DFT results

| Formula | System | Theory | Remark | Quadrupole coupling C_Q of ⁶⁷Zn [MHz] |
|---|---|---|---|---|
| amorphous InGaZnO4 of low density (4.75 g/cm³) | Zn atom (bonded to 4 O; 3.80 Å from the defect) at an O vacancy holding two H (charge 0; as two H on metals; the missing O was bonded to 2 In and 1 Ga; nearest metals Ga at 1.7 Å, In at 2.0 Å, In at 2.4 Å, Ga at 3.3 Å and Zn at 3.8 Å) | HSE06 on r2SCAN geometries | such values missed their lab check; a learned potential made the glass | -28.3 |